Computed values

MgHfAs2 (R-3m) by BEEF-vdW -> theoretical band gap 0.00 eV
Ba2ZnAl7 (P-4m2) by HSE06 hybrid DFT -> energy of formation -0.28 eV per atom
Ba2CaTe3 (P-3m1) by DFT-LDA -> lowest optical phonon at the zone centre (negative if imaginary) 59.83 cm⁻¹
MnCoPtNi (Pmmm), -1.5% biaxial strain in the (001) plane by MACE-MPA-0 (machine-learned potential) -> volume 12.7 Å³ per atom
Lu4Al3N7 (R3m) by HSE06 hybrid DFT -> mean electron mass 0.32 electron masses
rock salt gallium monophosphide (Fm-3m) by RPA@r2SCAN -> energy of formation -0.04 eV per atom [experiment: GaP (zincblende, F-43m): formation enthalpy -102.5 kJ/mol, or -0.5312 eV/atom (300 K)]
Ga3AlN3Sb (Cm) by PET-MAD-S 1.6 (machine-learned potential) -> energy of formation -0.26 eV per atom
La4Pt2CuAg5 (Fmm2) by PET-OMat-S (machine-learned potential) -> volume 24.1 Å³ per atom
KRbLaSbSe4 (P2/m) by DFT (PBEsol) (remark: doubtful) -> hole mass (harmonic mean over directions) 0.722 m_e
Cs2SnCl4I2 (I4/mmm) by HSE06 hybrid DFT -> volume 38.5 Å³ per atom
ε-tantalum(III) nitride (P-62m), external pressure of 6 GPa by r2SCAN meta-GGA -> theoretical band gap 0.00 eV [experiment: TaN (ε, hexagonal, P-62m) at ambient pressure: band gap 0 eV (a metal, no gap)]
IrNiCuAl (F-43m), keeping the IrPtCuAl lattice by SCAN -> net moment 0.05 μB per atom
vanadium(III) nitride (VN) (P-62m), keeping the TiN lattice by r2SCAN meta-GGA -> density of states within about 0.2 eV of the Fermi level 0.355 states/eV per atom
SrCaNCl (P-3m1) by r2SCAN meta-GGA -> volume 21.0 Å³ per atom
LaCN2Br (P2_1/m) by DFT-LDA -> volume 16.1 Å³ per atom
Ti2CrN (P-3m1), keeping the Hf2CrN lattice by AM05 -> net moment 0.00 μB per atom